Simulation summary

Q: What does DD-r²SCAN give for As on Si's site next to a vacancy of C in 4H-SiC in P63mc (on the hexagonal site of C and the hexagonal site of Si, net spin 0 μB at charge +1 and 1 μB at charge 0)?
A: The ΔQ (+1/0) is 1.88 amu^½ Å and the maximum displacement of any atom between the q = +1 and q = 0 geometries is 0.21 angstrom.